DFT results

Crystal, Symmetry, Theory, Net moment [μB/atom]
As₄Mg₄Sn, "Pnma, orthorhombic", r2SCAN+rVV10, 0.00